First-principles data

According to r²SCAN, Si5C (space group No. 156) has a volume of 16.8 Å³ per atom.

At the PET-MAD-S 1.6 (machine-learned potential) level, Sc3Zn4Si2 (space group No. 189) shows a volume of 16.4 Å³ per atom.

According to GGA-PBEsol, Ca4Bi2O (space group No. 139) has a volume of 25.8 Å³ per atom.

According to DFT-LDA, SrGa2Se2Te2 (space group Cccm) has a volume of 28.1 Å³ per atom.